DFT results

Q: What does scalar-relativistic r2SCAN give for an isolated Os⁰–Hg⁰ atom pair (lowest-lying state found, unrestricted orbitals)?
A: The difference between the numbers of majority- and minority-spin electrons at 1.2 Å is 2, the difference between the numbers of majority- and minority-spin electrons at 1.3 Å is 2, the difference between the numbers of majority- and minority-spin electrons at 1.4 Å is 2, the difference between the numbers of majority- and minority-spin electrons at 1.5 Å is 2, the difference between the numbers of majority- and minority-spin electrons at 1.6 Å is 2 and the difference between the numbers of majority- and minority-spin electrons at 1.8 Å is 2.